Computed values

formula  space group  system  method  remark  hole mass (harmonic mean over directions) [m_e]
LuScSi₂S₇  C2  P = 8 GPa  DFT-PBEsol  -  0.483
MgHg₂ZnSe₄ (magnesium mercury zinc selenide)  C2  -  DFT-PBEsol  doubtful: the gap is so narrow that the bands may be inverted  0.093
InPO4  I41/amd  -  DFT (r2SCAN)  -  4.691
LaScSi₂O₇  C2  under biaxial strain of -3% in the (001) plane  DFT-PBEsol  doubtful  1.665
magnesium titanium trioxide  I4/mcm  -  DFT (LDA)  doubtful  0.591
Ti₃GeO₈  P3m1  under biaxial strain of -1% in the (11-20) plane  DFT-PBEsol  doubtful  1.348
cubic strontium hafnium oxide  Pm-3m  -  DFT-PBE  doubtful  1.264
MgSnO₂ (magnesium tin oxide)  P4mm  -  PBE+D3(BJ)  doubtful  1.690
Mg2TiO4  P4122  -4.5% biaxial strain in the (001) plane  DFT (LDA)  doubtful  1.784
Pb₂CdSe₃ (lead cadmium selenide)  P-3m1  -  DFT-PBEsol  -  0.286
PbCdSSe  R3m  -  DFT-PBEsol  -  0.541
InAl₂Sb₃ (indium aluminum antimonide)  P3m1  -  DFT (LDA)  -  0.132